According to r2SCAN+rVV10, Y3N2 in R-3m, #166 has a highest mode slope of 6.1 cm-1/GPa, a highest mode Gruneisen parameter of 1.40 and a least Gruneisen parameter of modes from 50 cm-1 of 1.1.